Simulation summary

- O vacancy near the interface of amorphous HfO2 on single-layer WSe2, d = 1.5 Å from interface 2 into a-HfO2, local coordination 3 × Hf: HSE06+D3(BJ) (remark: one site in one model; one charge is only metastable; a nearby site is lower; a lower state of another sort isn't counted; a lower structure may be missing; this method missed its lab check; includes rebonding) vertical level above valence band of monolayer WSe2 (charge +1 to +2) 0.51 eV, structural relaxation energy after vertical charging, q = +1 to q = +2 1.30 eV, mass-weighted atomic displacement on charge capture or emission, ΔQ (+2/+1) 13.7 amu^½ Å
- O dangling bond with a single Al back neighbor near the interface of an amorphous Al2O3 film on monolayer WSe2, in the amorphous Al2O3, 1.2 Å away from interface 2: HSE06+D3(BJ) (remark: one site in one model; one charge is only metastable; the defect moves or rebonds away from this site; this method missed its lab check; includes rebonding) vertical level above valence band of monolayer WSe2 (charge 0 to -1) 1.42 eV, mass-weighted atomic displacement on charge capture or emission, ΔQ (0/-1) 7.4 amu^½ Å